Computed values

Q: What does hybrid DFT (HSE06) give for a two-dimensional crystal of TaNi₂Te₃?
A: The D(E) averaged from about 0.4 eV below to about 0.4 eV above E_F is 0.267 states/eV per atom.

Task: estimate the HSE12 result for gallium on the silicon site (Ga_Si) in CaAlSi in #109 (1 of 10 replaced).
Answer: D(E) averaged from about 0.4 eV below to about 0.4 eV above E_F 0.261 states/eV per atom